Calculated properties

Task: estimate the HSEsol result for Sr4Te3Se5 (P1).
Answer: computed bandgap energy 0.99 eV